Calculated properties

Q: What does PBEsol give for the band of the Si-Cl stretch of Cl bonded to Si (one mode per cell) at the reacting site after the step O-H* + SiMe3Cl → O-SiMe2Cl* + CH4 on amorphous SiO₂ surface carrying 4.1 × 10¹⁴ OH/cm² (supercell cross-section 1.5 nm²) (remark: not checked against measurements; one small patch, and a learned potential made the glass; the product may have lower forms; less sure, as it couples to atoms that were held; rough, from few k-points)?
A: The sum of the two in-plane components of the infrared intensity per cell is 99 km/mol.